compound & symmetry & case & method & result \\
\hline
SrZrO3 & Pnma & - & DFT-r2SCAN & average Bader volume of Sr 16.4 Å3; average Bader volume of Zr 9.9 Å3; average Bader volume of O 14.4 Å3 \\
C5H10N2O5 & C2/c & - & r²SCAN+rVV10 & N 2p orbital occupancy per atom 4.2; N 2p-band center vs. VBM (occupied states) -4.47 eV \\
Br$_3$CoFr & P6$_3$/mmc & - & DFT-HSE06 & largest magnitude of the magnetisation integrated over one Co-centred atomic sphere 2.68 μB \\
Cs2RbCr2Br7 & I4/mmm & - & r²SCAN+U+rVV10 & cesium electric field gradient (V$_{zz}$) -0.07 ×10²¹ V/m²; η$_Q$(Cs) 0.00; size of the Cs NMR quadrupolar coupling C$_Q$ 0.0055 MHz; highest pure quadrupole resonance frequency of cesium 0.0012 MHz; rubidium electric field gradient (V$_{zz}$) 0.12 ×10²¹ V/m²; η$_Q$(Rb) 0.00 \\
Al$_3$Pt$_{12}$W & P4/mmm & - & DFT-r2SCAN & net magnetic moment μ 0.0 μB/atom \\
Br$_5$K$_2$MgRb & Immm & - & r²SCAN+rVV10 & volume per atom 33 Å^3/atom \\
In$_3$SnSr$_2$ & Cm & - & DFT-r2SCAN & 450 nm reflectance 60 %; 550 nm reflectance 62 %; 633 nm reflectance 55 %; 650 nm reflectance 53 % \\
Al$_2$Cu$_3$Pd & C2/m & - & DFT-r2SCAN & unscreened plasma frequency 6.53 eV; v$_F$,rms 8.37 ×10⁵ m/s; ρ$_{0λ}$ product 10.0 ×10⁻¹⁶ Ω m²; minimum unscreened plasma frequency 5.73 eV; ω$_p$,max 7.13 eV; ρλ product along the best axis 8.80 ×10⁻¹⁶ Ω m² \\
Mg7Zn2 & P-3m1 & - & DFT-r2SCAN & unscreened plasma frequency 6.92 eV; v$_F$,rms 10.1 ×10⁵ m/s; ρ$_{0λ}$ product 10.8 ×10⁻¹⁶ Ω m²; minimum unscreened plasma frequency 6.76 eV; ω$_p$,max 7.00 eV; ρλ product along the best axis 10.5 ×10⁻¹⁶ Ω m² \\
Au$_7$Ba$_2$Sn & P$\bar{4}$m2 & - & DFT-r2SCAN & density of states at the Fermi level 0.39 per eV per atom \\
As$_3$Ca$_2$GeRh$_4$ & P$\bar{4}$m2 & - & DFT-r2SCAN & L* 77; CIE a* 4; CIE b* 9; chroma (C*$_{ab}$) 10 \\
GaP$_3$Pt$_7$Sr$_2$ & I$\bar{4}$m2 & - & DFT-r2SCAN & interband part of Im ε(ω) at a photon energy of 0.5 eV 46; interband part of Im ε(ω) at a photon energy of 0.75 eV 39; interband part of Im ε(ω) at a photon energy of 1 eV 37; interband part of Im ε(ω) at a photon energy of 1.25 eV 27; interband part of Im ε(ω) at a photon energy of 1.5 eV 31; interband part of Im ε(ω) at a photon energy of 2 eV 19 \\
B$_4$Rh$_6$Sr & P6/mmm & - & DFT-r2SCAN & enthalpy of formation -0.5 eV per atom \\
BaCuGeSr & R3m & - & r²SCAN+rVV10 & interband part of Im ε(ω) at a photon energy of 3 eV 5.2; interband part of Im ε(ω) at a photon energy of 5 eV 3.4 \\
ClN$_3$Pa$_2$ & C2/m & - & r²SCAN+rVV10 & m*$_{DOS}$ (electrons) 7.2 m₀; effective density of states for electrons at T = 300 K 4.8e+20 cm^-3; energy separation to the next conduction band 0.01 eV; hole effective mass m$_p$* 3.1 m₀; valence-band density-of-states effective mass 6.3 m₀; effective density of states for holes at T = 300 K 4e+20 cm^-3 \\
Hg$_2$K$_3$O$_6$Sb & C2/m & 121Sb Mössbauer spectroscopy & DFT-r2SCAN & isomeric shift of Sb referred to InSb 6.83 mm/s; quadrupolar coupling constant at the Sb nucleus 8.89 mm/s; antimony electric field gradient (V$_{zz}$) -20.3 ×10²¹ V/m²; η$_Q$(Sb) 0.03 \\